Simulation summary

According to r2SCAN, Ni2Pt (P2/m, monoclinic) has a highest magnetic moment on any atom of 1.01 Bohr magnetons, a magnetization of 0.65 T, a Fermi-level spin polarization magnitude of 57 % and an energy of the lowest non-ferromagnetic order relative to the ferromagnetic state of 10 meV per magnetic atom.

According to HSE06, CsK4NaIn2NHS5 (P1, triclinic) has a calculated min. direct gap of 3.16 eV and a calculated energy gap including spin-orbit interaction of 3.11 eV.

At the r2SCAN level, TiTa2Sb (P4/nmm) shows a net magnetization of 0.0 μB/atom.

According to PBEsol, Sr2MgRuSi2 (P4/nmm, tetragonal) (elements: metals) has an energy cost of the most favourable interchange of two atoms of different species of 2.03 eV.

At the r2SCAN level, BiNb9O25 (I-4) shows a net magnetization of 0.0 μB/atom.

At the HSE06 level, CuAl3P2Se2 (Pmc21, orthorhombic) shows a net magnetization of 0.0 μB/atom.

At the HSE06 level, LaTeBr (Pnma) shows a calculated electronic band gap of 3.0 eV.

At the r2SCAN level, Al2S3 (aluminum sulfide) (R-3c, rhombohedral) shows a net magnetization of 0.0 μB/atom.

According to r2SCAN, a (221)-oriented Ac2MgGeO6 surface (Cmc21, orthorhombic) (remark: may be polar) has a γ_surf of 0.9 J m⁻².

According to r2SCAN, RbNaLiTlF6 (C2/c, monoclinic) has a volume of 15 A^3/atom.

According to r2SCAN, CuTaO3 (C2/m) has a depth of the hole polaron level of 0.70 eV and an energy gain upon hole self-trapping of 0.33 eV.

According to r2SCAN, the (331) surface of GdSn3 (Pm-3m) has a work function Φ of 3.9 eV.

According to r2SCAN, SrCaZr10Bi2N5 (Imm2) has a net magnetization of 0.0 μB/atom.

At the r2SCAN level, ScPt7 (Cmmm, orthorhombic) shows a volume of 16 A^3/atom.

At the r2SCAN level, SrH2Te2O8 (P21/c) shows a shear modulus of 31 GPa and a Young's modulus E of 80 GPa.

At the r2SCAN level, Zr4Si5Se (Cmcm, orthorhombic) shows a ⟨γ⟩_Wulff of 0.62 J m⁻², a dominant facet family's share of the equilibrium crystal shape (ECS) area of 73 %, an equilibrium morphology flatness of 5.31, a Wulff shape elongation of 1.04, a sphericity (Wulff construction) of 0.60 and an energy of formation of a 5 nm nanocrystal of -0.801 eV atom⁻¹.